Simulation summary

Within LDA, the (110) surface of RbTlS in C2/m (8.4 Å film) is found to have an electron affinity of 2.28 eV.
A sheet of SnSSe in C2/m (2 layers) was studied in mTASK, where its electron affinity equals 4.70 eV.
Within r2SCAN, a 2D form of ordered Sb2S0.5Te2.5 is found to have an electron affinity of 4.18 eV.
A (11-20) slab of Rb3OI in P6_3/mmc (thickness t = 7.7 Å) was studied in HSEsol+SOC, where its electron affinity equals 0.93 eV.
A (100) slab of PdCs2S2 in Cmc2_1 (thickness t = 3.7 Å) was studied in r2SCAN+D3(BJ), where its electron affinity equals 2.63 eV.
Within LDA, a (110) slab of K2SCl6 in C2/m (thickness t = 11.1 Å) is found to have an electron affinity of 4.53 eV.
A (0001) slab of Pt3Te8 in R-3 (thickness t = 3.6 Å) was studied in HISS (remark: doubtful), where its electron affinity equals 3.72 eV.
Within PBEsol, the (100) surface of GaAl4AsSb4 in Imm2 (4.3 Å film) is found to have an electron affinity of 3.80 eV.
Within vdW-DF3-opt2, a 2D form of Zr3S2Se3Te is found to have an electron affinity of 5.26 eV.
Within r2SCAN+D3(BJ), a sheet of SrHI in P4/nmm (2 layers) is found to have an electron affinity of 2.40 eV.
Within HISS, a (010) slab of ordered Sc0.2In0.8N in Cm (thickness t = 3.5 Å) is found to have an electron affinity of 3.08 eV.
Within r2SCAN, the (100) surface of Cs2VCl4Br2 in I4/mmm (11.0 Å film) is found to have an electron affinity of 5.79 eV.